DFT results

compound, space group, system, functional, remark, result
a shorted capacitor of tetragonal (P4mm) BaTiO3 (001) between Al(001) electrodes, -, "17 cation planes thick, ending in BaO, fcc Al strained to fit the film, abrupt single-domain model, planes counted from the interface that the polarization points away from", r2SCAN+rVV10, not checked against measurements; an electrode reconstructed, out-of-plane component of the cation–anion relative polar displacement for cation layer 1 0.52 Å; out-of-plane component of the cation–anion relative polar displacement for cation layer 2 0.19 Å; out-of-plane component of the cation–anion relative polar displacement for cation layer 3 0.16 Å; out-of-plane component of the cation–anion relative polar displacement for cation layer 4 0.16 Å; out-of-plane component of the cation–anion relative polar displacement for cation layer 5 0.12 Å; out-of-plane component of the cation–anion relative polar displacement for cation layer 6 0.13 Å
"amorphous Si3N4 with NH2 and NH surface densities of 4.3 and 4.3 nm⁻², respectively", -, surface N atom (bonded to H and 2 Si; donating an H bond to N; 2.2 Å below the surface's top heavy atom; one of 5 alike), r2SCAN on r2SCAN+rVV10 geometries, "one small patch, and a learned potential made the glass; the surface is metastable, as it has a lower form", "ground-state Bader charge of N -2.01 e; Bader charge on core-ionised N, counting the hole's positive charge -1.60 e; range of initial-state N 1s core-level shifts among like atoms (max − min) 0.55 eV"
amorphous In-Ga-Zn-O (In:Ga:Zn = 1:1:4), -, "O atom (bonded to 1 In, 1 Ga and 1 Zn; 2.75 Å from the defect) at an O vacancy (charge 0; the missing O was bonded to 2 Ga and 1 Zn; nearest metals Ga at 1.4 Å, Ga at 1.6 Å, Zn at 1.7 Å, Ga at 3.1 Å and Ga at 3.5 Å)", r²SCAN, not checked against measurements; a learned potential made the glass; with the core hole its sign may differ, initial-state oxygen 1s core-electron binding energy minus its mean value in the film without defects -0.18 eV; initial-state ΔBE(O 1s) vs. the same atom without the defect -0.15 eV
gas-phase reaction ZnH(NEt2) → Zn(NEt2) + H, -, -, CCSD(T)//PBE0-D3(BJ), -, enthalpy of bond dissociation at 298 K 352.5 kJ/mol
isolated system of one neutral silicon atom and one neutral mercury atom, -, "pair energy minus the sum of the isolated-atom energies, lowest state found", scalar-relativistic ωB97M-V, not checked against measurements, energy relative to the separated atoms at R = 0.25 Å 10425.0 eV; energy relative to the separated atoms at R = 0.3 Å 6686.1 eV; energy relative to the separated atoms at R = 0.35 Å 4505.3 eV; energy relative to the separated atoms at R = 0.4 Å 3142.1 eV; energy relative to the separated atoms at R = 0.45 Å 2236.9 eV; energy relative to the separated atoms at R = 0.5 Å 1622.0 eV
"a-InGaZnO4 surface, OH coverage 6.9 nm⁻²", -, "reaction O-SiH2(NHtBu)* + H2O → O-SiH2(OH)* + tBuNH2 (co-reactant's ligand exchange; following O-H* + SiH2(NHtBu)2 → O-SiH2(NHtBu)* + tBuNH2; the grafted Si is bonded to one O of the surface), surface cell area 1.16 nm²", transition-state theory on rev-vdW-DF2//r2SCAN+rVV10, r2SCAN+rVV10 missed its lab check on barriers; one patch of a glass that a learned potential made, log10 of the reaction rate per free site in s⁻¹ from the gas at 1 Torr and 100 °C 3.5; log10 of the reaction rate per free site in s⁻¹ from the gas at 1 Torr and 200 °C 3.0; log10 of the reaction rate per free site in s⁻¹ from the gas at 1 Torr and 300 °C 2.7; log10 of the reaction rate per free site in s⁻¹ from the gas at 1 Torr and 400 °C 2.5; log10 k_ads→TS (k in s⁻¹) at 100 °C 7.5; log10 k_ads→TS (k in s⁻¹) at 200 °C 8.5
tetragonal ordered Ge0.25Si0.75, P-4m2, "sulfur at the germanium position, chemically ordered alloy", DD-RSH-CAM, a less sure level; may be too deep; a charge may not be stable; this method missed its lab check, (+/0) donor level above the valence band 0.54 eV; (+/0) donor level below the conduction band 0.35 eV
amorphous In-Ga-Zn oxide (In:Ga:Zn = 3:1:2), -, "O atom (bonded to 3 In at 2.05 to 2.13 Å), defect-free, quenched sample 7", r²SCAN, such values missed their lab check; a learned potential made the glass, ¹⁷O quadrupolar coupling constant C_Q 3.66 MHz; electric-field-gradient (EFG) asymmetry η 0.40